Simulation summary

When interstitial Cl at the Frank partial of interstitial type in cubic Si (elemental silicon) (Fd-3m, #227) (Burgers vector 1/3⟨111⟩, line along ⟨110⟩, fault plane (111), core structure: 5/7 ring, with every atom fourfold, one defect per 15.4 Å of line) is calculated with HSE06 on r2SCAN geometries (remark: not checked against measurements), the equilibrium charge state q at the dislocation core for E_F = E_VBM + E_g/2 is 1 e, the lowest-formation-energy charge state in the bulk crystal, E_F at midgap is 1 e and the ε(+1/0) − E_VBM in the bulk is 1.10 eV.
When Na_i in amorphous Si4O5N2 (E_F = (E_VBM + E_CBM)/2) is calculated with PBEsol on r2SCAN geometries (remark: not checked against measurements; a learned potential made the glass), the thermodynamically stable charge state is 1 e.
When Sn_i in amorphous InGaZnO4 (E_F = (E_VBM + E_CBM)/2) is calculated with DD-PBE0 on r2SCAN geometries (remark: not checked against measurements; a learned potential made the glass), the thermodynamically stable charge state is 4 e.
We ran r2SCAN+rVV10 on r2SCAN geometries on an extra lead atom in porous organosilicate glass (SiCOH) with a 2:3 methyl-to-Si ratio (E_F = (E_VBM + E_CBM)/2) (remark: not checked against measurements; the glass is a bond-switching model; a higher charge may be more stable) and found that its thermodynamically stable charge state is 1 e.
When Cu_i in amorphous La2Si2O7 (E_F = (E_VBM + E_CBM)/2) is calculated with r²SCAN (remark: not checked against measurements; a learned potential made the glass), the thermodynamically stable charge state is 1 e.
We ran r2SCAN+rVV10 on r2SCAN geometries on In_i in amorphous Ta2O5 (E_F = (E_VBM + E_CBM)/2) (remark: not checked against measurements; a learned potential made the glass) and found that its thermodynamically stable charge state is 3 e.
We ran HSE06 on r2SCAN geometries on Cu_i in amorphous TiSi2O6 (E_F = (E_VBM + E_CBM)/2) (remark: not checked against measurements; a learned potential made the glass) and found that its thermodynamically stable charge state is 1 e.
When Na_i in amorphous Na2Si2O5 (E_F = (E_VBM + E_CBM)/2) is calculated with r2SCAN+rVV10 on r2SCAN geometries (remark: not checked against measurements; a learned potential made the glass), the thermodynamically stable charge state is 1 e.
We ran HSE06 on r2SCAN geometries on an extra Sr atom in amorphous Al2O3 (Fermi level at mid-gap) (remark: not checked against measurements; a learned potential made the glass) and found that its thermodynamically stable charge state is 2 e.
When an extra Ru atom in amorphous HfAl2O5 (Fermi level at mid-gap) is calculated with r²SCAN (remark: not checked against measurements; a learned potential made the glass), the thermodynamically stable charge state is 2 e.
When an interstitial Co in 42% H a-SiC:H (E_F = (E_VBM + E_CBM)/2) is calculated with HSE06 on r2SCAN geometries (remark: not checked against measurements; the glass is a bond-switching model), the thermodynamically stable charge state is 0.00 e.
When an extra K atom in hydrogenated amorphous silicon carbide (SiC:H) with 42% H (Fermi level at mid-gap) is calculated with PBEsol on r2SCAN geometries (remark: not checked against measurements; the glass is a bond-switching model), the thermodynamically stable charge state is 1 e.
When C on As's site at the As core of the 90° Shockley partial in cubic GaAs (gallium monoarsenide) (F-43m, #216) (Burgers vector 1/6⟨112⟩, line along ⟨110⟩, glide plane (111), core structure: glide set, with the double-period reconstruction, one defect per 16.0 Å of line) is calculated with HSE06 on r2SCAN geometries (remark: not checked against measurements), the equilibrium charge state q at the dislocation core for E_F = E_VBM + E_g/2 is -1 e and the lowest-formation-energy charge state in the bulk crystal, E_F at midgap is -1 e.
When Al_i in amorphous Al2O3 (E_F = (E_VBM + E_CBM)/2) is calculated with PBEsol on r2SCAN geometries (remark: not checked against measurements; a learned potential made the glass; this method may prefer other sites), the thermodynamically stable charge state is 3 e.
We ran r2SCAN+rVV10 on r2SCAN geometries on an extra Cd atom in OSG (SiCOH) in which one quarter of the bridges are CH2 (E_F = (E_VBM + E_CBM)/2) (remark: not checked against measurements; the glass is a bond-switching model; no lower charge was tried) and found that its thermodynamically stable charge state is 0.00 e.
We ran HSE06 on r2SCAN geometries on Cu on Si's site at the Si core of the basal 30° Shockley partial in SiC (P63mc) (4H polytype, Burgers vector 1/3⟨1-100⟩, line along ⟨11-20⟩, glide plane (0001), core structure: glide set, with its core atoms paired along the line, one defect per 12.3 Å of line) (remark: not checked against measurements) and found that its equilibrium charge state q at the dislocation core for E_F = E_VBM + E_g/2 is 0.00 e, its lowest-formation-energy charge state in the bulk crystal, E_F at midgap is -1 e, its charge transition level ε(+1/0) at the dislocation core, relative to the bulk VBM is 0.76 eV, its charge transition level ε(0/-1) at the dislocation core, relative to the bulk VBM is 1.71 eV, its charge transition level ε(-1/-2) at the dislocation core, relative to the bulk VBM is 2.92 eV and its ε(+1/0) − E_VBM in the bulk is 0.05 eV.